First-principles data

According to CCSD(T)//ωB97X-D3(BJ), the reaction of SiCl(NH$_{2}$)$_{3}$ with NH$_{3}$ to form Si(NH$_{2}$)$_{4}$ and HCl in the gas phase (remark: the same calculation in ωB97M-V missed its lab check on activation energies) has a TS enthalpy at 298 K relative to separated reactants (singlet pathway, step 2 of 2) of 4.7 kJ mol⁻¹.
At the ωB97M-V//ωB97X-D3(BJ) level, the gas-phase reaction CoCp(CO)2 + Si(OCH3)(OSiH3)3 → Co(CH3O)(CO)2 + Si(OSiH3)3(cyclo[CHCHCHCHCH]) (second reactant: a molecular model of a methoxy group; surface modeled: silica) (remark: not checked against measurements) shows a TS enthalpy at 298 K relative to separated reactants (singlet pathway, step 2 of 2) of 230.8 kJ mol⁻¹.
According to ωB97M-V//ωB97X-D3(BJ), the gas-phase silylation Rh(acac)(cod) + SiH2Cl2 → Rh(SiHCl2)(cod) + Hacac (Hacac: acetylacetone (enol), acac: acetylacetonate, cod: 1,5-cyclooctadiene) (remark: not checked against measurements) has a TS enthalpy at 298 K relative to separated reactants (singlet pathway, step 1 of 2) of 8.6 kJ mol⁻¹.
At the PW6B95-D3(BJ)//ωB97X-D3(BJ) level, the gas-phase oxidative addition TaHCp2 + SiH4 → TaH2(SiH3)Cp2 (remark: the same calculation in ωB97M-V missed its lab check on activation energies; one step's saddle wasn't found in DFT; strong spin-orbit coupling is left out) shows a H(TS) − H(separated reactants) at 298 K for triplet step 1 of 2 of 71.1 kJ mol⁻¹.
At the PW6B95-D3(BJ)//ωB97X-D3(BJ) level, the gas-phase insertion MoH2(EtCp)2 + SiF2 → MoH(SiHF2)(EtCp)2 (remark: the same calculation in ωB97M-V missed its lab check on activation energies; part of the path wasn't followed, so the barrier may be higher) shows an enthalpy of activation at 298 K measured from the separated reactants along the singlet path of 14.9 kJ mol⁻¹.
According to ωB97M-V//ωB97X-D3(BJ), the formation of CoH$_{3}$(PF$_{3}$)$_{3}$ from CoH(PF$_{3}$)$_{3}$ and H$_{2}$ by gas-phase oxidative addition (remark: this method missed its lab check on activation energies) has a TS enthalpy at 298 K relative to separated reactants (singlet pathway, step 2 of 2) of -77.1 kJ mol⁻¹.
According to CCSD(T)//ωB97X-D3(BJ), the reaction of SiCl(CH$_{3}$)$_{3}$ with PH$_{3}$ to form CH$_{3}$Si(CH$_{3}$)$_{2}$PH$_{2}$ and HCl in the gas phase (remark: the same calculation in ωB97M-V missed its lab check on activation energies) has a TS enthalpy at 298 K relative to separated reactants (singlet pathway, step 2 of 2) of 161.9 kJ mol⁻¹.
At the r2SCAN-D4//ωB97X-D3(BJ) level, the gas-phase protolysis WH2Cp2 + PH3 → WH2(PH2)Cp + CpH (remark: the same calculation in ωB97M-V missed its lab check on activation energies) shows a TS enthalpy at 298 K relative to separated reactants (singlet pathway, step 2 of 2) of 166.9 kJ mol⁻¹.
At the PBE0-D3(BJ)//ωB97X-D3(BJ) level, Ru(CH2CHCH2)2(cod)(g) + AlCl3(g) → Ru(CH2CHCH2)(cod)Cl(g) + Al(CH2CHCH2)Cl2(g) (cod: 1,5-cyclooctadiene) (remark: not checked against measurements) shows a TS enthalpy at 298 K relative to separated reactants (singlet pathway, step 1 of 2) of 3.8 kJ mol⁻¹.
According to PW6B95-D3(BJ)//ωB97X-D3(BJ), gas-phase ligand exchange between ZrCl$_{4}$ and BBr$_{3}$ to form ZrBrCl$_{3}$ and BBr$_{2}$Cl (remark: not checked against measurements) has a TS enthalpy at 298 K relative to separated reactants (singlet pathway, step 2 of 2) of -5.9 kJ mol⁻¹.
According to PBE0-D3(BJ)//ωB97X-D3(BJ), gas-phase ligand exchange between SiH(CH$_{3}$)$_{3}$ and SiCl(CH$_{3}$)$_{3}$ to form SiHCl(CH$_{3}$)$_{2}$ and Si(CH$_{3}$)$_{4}$ (remark: not checked against measurements) has a TS enthalpy at 298 K relative to separated reactants (singlet pathway, step 2 of 2) of 205.7 kJ mol⁻¹.
According to ωB97M-V//ωB97X-D3(BJ), the gas-phase oxidative addition Rh(hfac)(CO) + CH4 → RhH(hfac)(CH3)(CO) (hfac: hexafluoroacetylacetonate) (remark: this method missed its lab check on activation energies) has a TS enthalpy at 298 K relative to separated reactants (singlet pathway, step 2 of 2) of -23.6 kJ mol⁻¹.
At the r2SCAN-D4//ωB97X-D3(BJ) level, the gas-phase silylation Pt(CH3)2(cod) + SiHCl3 → Pt(SiCl3)(CH3)(cod) + CH4 (cod: 1,5-cyclooctadiene) (remark: not checked against measurements) shows a TS enthalpy at 298 K relative to separated reactants (singlet pathway, step 1 of 2) of 57.3 kJ mol⁻¹.
According to r2SCAN-D4//ωB97X-D3(BJ), gas-phase ligand exchange between BBr$_{3}$ and Al(CH$_{3}$)$_{2}$Cl to form BBr$_{2}$Cl and Al(CH$_{3}$)$_{2}$Br (remark: not checked against measurements) has a TS enthalpy at 298 K relative to separated reactants (singlet pathway, step 2 of 2) of -26.9 kJ mol⁻¹.
At the ωB97M-V//ωB97X-D3(BJ) level, the gas-phase ligand exchange Ru(CH3)Cp(CO)2 + Al(CH3)3 → Ru(CH3)2(CO)2 + Al(CH3)2Cp (remark: not checked against measurements) shows a TS enthalpy at 298 K relative to separated reactants (singlet pathway, step 1 of 2) of 107.7 kJ mol⁻¹.
At the PBE0-D3(BJ)//ωB97X-D3(BJ) level, the oxidative addition IrCl3(g) + SiH2Cl2(g) → IrH(SiHCl2)Cl3(g) (remark: the same calculation in ωB97M-V missed its lab check on activation energies; strong spin-orbit coupling is left out) shows a H(TS) − H(separated reactants) at 298 K for triplet step 1 of 2 of -36.0 kJ mol⁻¹.